Simulation summary

formula	space group	case	method	remark	enthalpy of formation [eV/atom]	lab value
orthorhombic CdSr2PAs	Cmc2_1	-	r²SCAN	-	-1.13	-
tetragonal AlGaTi	I4_1/amd	-	HSE	doubtful: it includes the strain energy of another functional's geometry	-0.49	-
monoclinic TiPt2Ni2Si3	P2	-	PET-OMat-S (machine-learned potential)	-	-0.50	-
tetragonal Ta4Hf4Te3Se	I4mm	-	r²SCAN+SOC	doubtful: it includes the strain energy of another functional's geometry	-0.59	-
imiterite HgAg2S2	-	-	r²SCAN+SOC	doubtful: it includes the strain energy of another functional's geometry	-0.19	-
cubic GaCoFeSi	F-43m	-	DFT-LDA	doubtful: it includes the strain energy of another functional's geometry	-0.36	-
tetragonal GaInLiNaS4	I-4	-	GGA-PBEsol	-	-0.93	-
PtNiCuRu	Imm2	-	HSE	-	0.20	-
CaMnCl6	C2	sheet, 1 layer	rVV10	-	-1.58	-
monoclinic Sr5N2Se2	C2/m	-	PET-MAD-S 1.6 (machine-learned potential)	-	-1.40	-
tetragonal Pt8Mo	I4/mmm	-	GGA-PBEsol	-	-0.19	-
monoclinic Ag5Pt7	P2/m	-	r²SCAN	-	0.01	-
HfFeIr2CoNiGa2	I212121	-	GGA-PBEsol	-	-0.47	-
Rb2TiBr6	Fm-3m	-	r²SCAN	-	-1.84	formation enthalpy = -1517 kJ/mol
rhombohedral NbHf2TiC4	R3m	-	GGA-PBEsol	-	-0.89	-
triclinic Hg2ZnSe3	P1	-	rev-vdW-DF2	-	-0.26	-